Crystal & Symmetry & Case & Theory & Remark & Result \\
\hline
α-quartz silicon dioxide & P3_221, #154 & C atom occupying an O lattice site (C_O), charge 0, spin 1, about C1 symmetry, nucleus: C with 2 Si at 1.79 Å, part of the defect and with the most spin & r2SCAN on HSE06 geometries & - & net spin on the atom (in its Voronoi cell) 1.698 electrons \\
4H-silicon carbide & - & vacancy–F complex (V_Si–F_i), 4H polytype, charge -2, spin 1/2, on the quasi-cubic site of Si, about Cs symmetry, nucleus: C with 3 Si at 1.77 Å, 3.55 Å from the atom with the most spin, mean of 2 alike & r2SCAN on HSE06 geometries & - & net spin on the atom (in its Voronoi cell) 0.065 electrons \\
diamond cubic silicon & - & C–C complex (C_i–C_i), charge -1, spin 1/2, about Cs symmetry, nucleus: Si with 4 Si at 2.32 to 2.36 Å, 3.14 Å from the atom with the most spin, mean of 2 alike & DFT-HSE06 & - & net spin on the atom (in its Voronoi cell) 0.035 electrons; net s spin on the atom (in its PAW sphere) 0.004 electrons; net p spin on the atom (in its PAW sphere) 0.012 electrons; net d spin on the atom (in its PAW sphere) 0.001 electrons \\
monoclinic hafnia & P2_1/c, #14 & Cu in an interstitial position (Cu_i), charge 0, spin 1/2, about C1 symmetry, nucleus: Hf with 7 O at 2.08 to 2.30 Å and 1 Cu at 2.57 Å, 2.57 Å from the atom with the most spin & PBEsol on HSE06 geometries & this charge is never the stable one & net spin on the atom (in its Voronoi cell) 0.134 electrons \\
β-silicon nitride & - & C–vacancy complex (C_Si–V_Si), charge 0, spin 1, about C1 symmetry, nucleus: Si with 4 N at 1.72 to 1.74 Å, 1.72 Å from the atom with the most spin & PBEsol on HSE06 geometries & the ground state is unsure & net spin on the atom (in its Voronoi cell) 0.005 electrons \\
zinc-blende SiGe & - & C–vacancy complex (C_Si–V_Si), an ordered alloy, charge -1, spin 1/2, about Cs symmetry, nucleus: C with 4 Ge at 2.07 to 2.09 Å, part of the defect, 4.51 Å from the atom with the most spin & PBEsol on HSE06 geometries & the ground state is unsure; may be spin-contaminated & net spin on the atom (in its Voronoi cell) -0.001 electrons \\